Computed values

According to HSE06@PBE, BiCa2O6Ta (space group I4/m, #87) has a calculated smallest direct gap of 3.574 eV.
According to MACE-MPA-0 (machine-learned potential), ordered Ba0.5Ca0.5HfO3 (space group P4mm, #99) has a lowest optical phonon at the zone centre (negative if imaginary) of 67.84 cm⁻¹.
According to PBE+D3(BJ), GeSiSn (space group P3m1, #156) (uniaxial [11-20] strain of -3%, laterally clamped) has a density of states within about 0.2 eV of the Fermi level of 0.047 states/eV per atom, an energy relative to the unstrained cell of 8.213 meV/atom and a uniaxial stress, positive in tension of -3.464 GPa.
According to GGA-PBE, ordered Hf0.25Zr0.5Ti0.25N (space group Pmm2, #25) (biaxially strained by +2% in the (001) plane, cell otherwise fixed) (remark: doubtful: the k-mesh, or the interpolation on it, may be too coarse) has a density of states within about 0.2 eV of the Fermi level of 0.316 states/eV per atom.